{"formula": "Tb4Ir7Ge6", "sg": "Im-3m", "xc": "r2SCAN", "V/N [Å³/atom]": 17.2}